CaSc2Pd2 (space group P4/mbm), neutral Pd interstitial, 30-atom cell
functional: r²SCAN
largest displacement of a host atom: 0.783 Å

CaY3Ag4 (space group P4/mmm), neutral Y interstitial, 32-atom cell
functional: r²SCAN
largest displacement of a host atom: 1.324 Å

Ag2Cr3TaS8 (space group P2/m, #10), neutral H interstitial, 28-atom host supercell
functional: r²SCAN
remark: not the ground state
largest displacement of a host atom: 0.005 Å

Nb8Pd (space group I4/mmm, #139), neutral vacancy on the Nb sublattice (14-fold site), 27-atom host supercell
functional: r²SCAN
largest displacement of a host atom: 0.147 Å